Within r2SCAN+rVV10, a t-HfO₂ (112) slab in vacuum (P42/nmc, 8 cation layers) (Miller indices referred to a 3.6 × 3.6 × 5.2 Å cell, 3 NH₃ adsorbed per 36 Å² surface cell on each side) (remark: not checked against measurements; the film left that phase as it relaxed, and what it became depends on the search) is found to have a surface excess energy per unit area relative to the parent crystal and gaseous NH₃ at 0 K, averaged over both sides of 0.045 J m-2.

The band of the bend of SiH bonded to three C (6 modes per cell) beside the reacting site before the step SiH4(g) → SiH3* + H* (at two bonded surface atoms (bare Si and bare C)) on otherwise H-covered 4H-SiC(11-20) (1.1 nm² cell) was studied in r2SCAN+rVV10 (remark: not checked against measurements; less sure, as it couples to atoms that were held), where its infrared intensity I_⊥ (per cell, field perpendicular to the surface plane) equals 17 km/mol.

Within PBEsol ΔSCF on HSE06 geometries, an added O atom (bonded to 1 Zn at 1.88 Å, 1 Ga at 1.90 Å and 1 In at 2.01 Å; 1.8 Å into the amorphous InGaZnO4 from the interface) at interstitial O (charge -2; 1.8 Å into the amorphous InGaZnO4 from the interface) in a stack of amorphous SiO2 on amorphous InGaZnO4 (remark: atoms' shifts narrowly missed their lab check; one small model of the interface; includes a wider rearrangement of the stack) is found to have an O 1s XPS peak shift toward higher binding energy from the average position inside the amorphous InGaZnO₄ before the defect is introduced of -1.20 eV, an initial-state term of the O 1s XPS chemical shift, measured from the mean peak position within the amorphous InGaZnO₄ layer of the model without the defect of -1.52 eV and an O 1s final-state shift, referenced to the mean peak position in the interior of the pristine amorphous InGaZnO₄ of 0.32 eV.

Within RPBE on rescaled r2SCAN geometries, (100) cleavage of FeAl (Pm-3m, no. 221) (interplanar spacing 1.42 Å at the cut, asymmetric Fe/Al terminations, 5.68 × 5.68 Å reconstruction cell) (remark: not checked against measurements) is found to have an ideal work of separation to form two relaxed surfaces in the most favorable configuration found with r2SCAN of 4.79 J m-2.

the reaction Sc(N(CH3)2)* → Sc(CH3NCH2)* + H* on Sc/Si-terminated ScSi(010) (axes c < a < b) was studied in r2SCAN+rVV10//rev-vdW-DF2 (remark: the same calculation in rev-vdW-DF2 missed its lab check; the barrier may be too low, as DFT didn't follow the whole path), where its reaction barrier measured from the adsorbed reactant equals 0.68 eV.

Nitrogen trapped by the iridium vacancy in IrO₂ (P4₂/mnm, no. 136) (N in a 1O shell, host O pushed off the lattice, vacancy formation included, source NH₃, product H₂, removed Ir as the pure element) was studied in RPBE on rescaled r2SCAN geometries (remark: not checked against measurements), where its solution energy E_sol excluding zero-point energy equals 4.71 eV and its heat of solution with the ZPE correction calculated in r2SCAN equals 4.36 eV.

Within r2SCAN+rVV10, the band of the antisymmetric Mo-F stretch of F bonded to Mo (mixed with the torsion of NH2 bonded to Si; one mode per cell) at the reacting site after the step N-MoF5* + NH3 → N-MoF4(NH2)* + HF (earlier: MoF6 binds at N-H and loses F as HF; one surface proton had also moved) on β-Si₃N₄(0001) with surface densities of 6.0 nm⁻² for NH₂ and 6.0 nm⁻² for NH (simulation cell of 1.5 nm²) (remark: such values missed their lab check in r2SCAN+rVV10; the product may have lower forms; less sure, as it couples to atoms that were held) is found to have a harmonic vibrational wavenumber ν̃ of 478 cm^-1.

Within rev-vdW-DF2//r2SCAN+rVV10, the reaction 1/2 F2(g) → F(surface) on initially unpassivated, dimerized silicon (100) in the buckled p(2×2) structure, after adsorbing 13.5 fluorine atoms per nm² (cell area 1.18 nm²) (remark: r2SCAN+rVV10 missed its lab check on metals; a rebuilt layer, which a real surface needn't reach) is found to have a ΔE_r averaged over coverage from 0 to this value of -4.28 eV and an average ΔE of reaction over the coverage range from 10.2 per nm² to the present coverage of -3.94 eV.

gaseous PtO (name: platinum monoxide) was studied in binary-encounter-Bethe (BEB) theory on Hartree-Fock orbitals with an ωB97M-V threshold (remark: not checked against measurements), where its Maxwellian-averaged ionization rate coefficient at an electron temperature of 2 eV equals 1.9e-16 m³/s and its Maxwellian-averaged ionization rate coefficient at an electron temperature of 5 eV equals 9.9e-15 m³/s.

Within ωB97M-V/SMD//B3LYP-D4, the intermediate in the aqueous oxidation of the Si-Si bond of Si(NH2)3-SiH3 (a cluster model of silicon-rich nitride) by HO2⁻ (3 further explicit waters, etchant at 1 mol/L, multistep oxidation; at this point: adduct) is found to have a Wiberg index of the scissile Si–Si bond to the leaving group of 0.81, an IAO partial charge of the central Si of 1.40 e, a partial charge on the leaving silicon from intrinsic atomic orbital analysis of 0.22 e and a bond order (Wiberg) of the new Si–O linkage of 0.44.

Within HSE06-D3(BJ)//r2SCAN+rVV10, the etch step *Al + *OH + HF(g) + NH3(g) → *Al-F + H2O(g) + NH3(g) (HF turning OH into H2O, with NH3 as the proton's relay) on AlN(10-10), with one OH on each top Al and one H on each top N (0.93 nm² cell) (remark: not checked against measurements; a higher saddle may lie on the way; the saddle covers only a later part of the step; the surface is metastable, as it has a lower form) is found to have a reaction barrier relative to the initial structure of the pathway of 0.49 eV, a barrier height relative to the separated reactants of -0.89 eV and a ΔE_overall (maximum of later-state minus earlier-state energy, incl. desorption) of 1.01 eV.

Within LAK ΔSCF on r2SCAN geometries, an In atom (neighbours O at 2.12, 2.14, 2.15, 2.18, 2.22 and 2.37 Å; nearest metal Zn at 2.88 Å) in amorphous indium zinc oxide with an atomic In:Zn ratio of 2:1 (quenched structure 4, no defects) (remark: not checked against measurements; a learned potential made the glass) is found to have an In 3d core-level binding energy shift relative to the In average in the defect-free film of -0.23 eV.

Within LAK on r2SCAN geometries, a Zn atom (bonded to 4 O; 3.06 Å from the defect) at interstitial H (charge +1; as a hydroxyl; nearest metals Ga at 2.4 Å, Zn at 2.5 Å, Ga at 2.6 Å, Zn at 3.1 Å and Zn at 3.1 Å) in amorphous gallium zinc oxide with an atomic Ga:Zn ratio of 1:1 (remark: such values missed their lab check; a learned potential made the glass; includes a lasting rearrangement of the glass; the sign means little, as η is near 1) is found to have an electric quadrupole interaction constant C_Q(⁶⁷Zn) of -23.7 MHz.

Within r2SCAN molecular dynamics, a recoiling Se atom in WSe2 (2H polytype, bonded to 3 W, 150-atom cell at 0 K, at r2SCAN+rVV10's lattice, kicked about 3° off [10-10], 65° from pointing at a bonded neighbour, on a line that passes 1.5 Å from the W atom 3.9 Å ahead) (remark: not checked against measurements; from the kinematics of one head-on collision with a free atom) is found to have a lowest Xe ion impact energy that can deliver the threshold recoil for any residual damage of 52.3 eV and an E_min of electrons to transfer E_d (any surviving defect) of 927 keV.

Within r²SCAN, a vacant Cd site at the Cd-core 30° Shockley partial dislocation in CdTe (F-43m, no. 216) (Burgers vector 1/6⟨112⟩, line along ⟨110⟩, glide plane (111), core structure: glide set, unreconstructed, one defect per 18.5 Å of line) (remark: not checked against measurements) is found to have a bulk defect level (0/-1) above E_v of 0.14 eV and a bulk defect level (-1/-2) above E_v of 0.30 eV.

Within PBEsol ΔSCF on r2SCAN+rVV10 geometries, an O atom (bonded to C; one of 3 alike) of intact adsorbed Co(CO)3(NO) on pristine Ir(111) (surface coverage 0.98 nm⁻²) (remark: its lab check passed, but had no case like this; at best metastable, as a reacted form is lower) is found to have a binding energy of the O 1s photoemission line (zero at the Fermi level, calibrated using one measured line) of 531.35 eV.